Formula; Symmetry; Theory; Result; expt.
CoGaAl2O6; R3, #146; r2SCAN+U; compression modulus 253 GPa; -
orthorhombic CaMoO3; -; r2SCAN+U; "crystal density 5.09 g/cm3; formation energy with respect to competing phases 6 meV per atom"; density 5.171 g/cm³ (perovskite type, X-ray cell volume)
Hf2ZrS6; P-31m, #162; DFT-PBE; magnetic moment per atom 0.00 μB/atom; -
GdTeCl; Pmmn, #59; r2SCAN+rVV10; V/N 33.7 A^3/atom; -
Li2Cu3Mn5Te10; P2, #3; r2SCAN+rVV10; ΔEf -0.38 eV/atom; -
K7Ba4Bi5; I-4, #82; DFT-r2SCAN; magnetic moment per atom 0.00 μB/atom; -
CuZn2InSe4; I-42m; DFT-HSE06; calculated min. direct gap 1.48 eV; -
lead(II) disulfate; P-1, #2; r2SCAN+rVV10; "crystal density 4.80 g/cm3; cohesion energy 4.40 eV/atom"; -
LiMg6GaO8; P4/mmm, #123; DFT-HSE06; "crystal density 3.96 g/cm3; formation energy with respect to competing phases 50 meV per atom"; -
Tl2HfF6; P-3m1, #164; DFT-r2SCAN; calculated band gap 5.40 eV; -
Hg3Te2At2; R-3m; r2SCAN with spin-orbit coupling; "r2SCAN spin splitting at the valence band maximum 0.000 meV; αR (VBM, r2SCAN) 0.00 eV Å; r2SCAN spin splitting at the conduction band minimum 0.000 meV; αR (CBM, r2SCAN) 0.00 eV Å; valley splitting at the valence band maximum (r2SCAN) 0.000 meV"; -
Na3RhH4; Cmcm; DFT-HSE06; calculated min. direct gap 1.56 eV; -
Zr4Ir4Sn3; P-43m, #215; DFT-r2SCAN; ΔEf -0.56 eV/atom; -
Rb2NaCoF6; Fm-3m, #225; r2SCAN+U; "crystal density 4.11 g/cm3; formation energy with respect to competing phases -51 meV per atom"; -
Rb6Ni5Mn6O23; P1, #1; r2SCAN+U; "crystal density 4.66 g/cm3; formation energy with respect to competing phases 38 meV per atom"; -
BiSc3Te3; P2_1/m, #11; DFT-r2SCAN; "crystal density 5.77 g/cm3; formation energy with respect to competing phases 27 meV per atom; cohesion energy 4.27 eV/atom"; -